Calculated properties

formula, symmetry, theory, PBEsol Reuss bulk modulus K_R at 300 K [GPa]
La₄Pt₃, #220, "PBEsol, Reuss's bound at 300 K", 65.2